Calculated properties

crystal; symmetry; method; refractive index at long wavelengths; electronic permittivity; refractive index at 589 nm; birefringence at long wavelengths; birefringence at 589 nm; Abbe number; measured
lithium iodide; P6_3/mmc; r2SCAN shifted to the HSE06 gap+SOC; 2.03; 4.13; 2.09; 0.002; 0.003; 24; "LiI (Fm-3m): refractive index 1.955 (at 589 nm, 298 K); LiI (phase not stated): electronic permittivity 3.8 (from n squared)"